{"formula": "zinc-blende ZnS", "sg": "F-43m", "case": "P on Zn's site", "xc": "r2SCAN meta-GGA", "d_min(P–S), q = +3 [angstrom]": 2.08, "off-centre displacement of the P atom at charge +3 [angstrom]": 0.01, "d_min(P–S), q = -1 [angstrom]": 2.32, "off-centre displacement of the P atom at charge -1 [angstrom]": 0.85, "d_min(P–S), q = -2 [angstrom]": 2.29, "off-centre displacement of the P atom at charge -2 [angstrom]": 1.42}